First-principles data

Q: What does HSE06 give for Ti on Bi's site in rhombohedral Bi2Se3 in R-3m (with the pure elements as reservoirs) (remark: a hybrid suits this metal reservoir poorly; not checked against measurements)?
A: The formation energy with Fermi level in mid gap is -2.35 eV, the most stable charge with Fermi level in mid gap is 1 e, the formation energy with Fermi level at valence band top (charge +1) is -2.77 eV and the formation energy with Fermi level at valence band top (charge 0) is -2.23 eV.

Q: What does HSE06 give for a tellurium-on-arsenic substitution (Te_As) in Al4Sb3As in P-43m (an ordered alloy, with the pure elements as reservoirs) (remark: not checked against measurements)?
A: The formation energy with Fermi level in mid gap is 0.27 eV, the most stable charge with Fermi level in mid gap is 1 e and the formation energy with Fermi level at valence band top (charge +1) is -0.44 eV.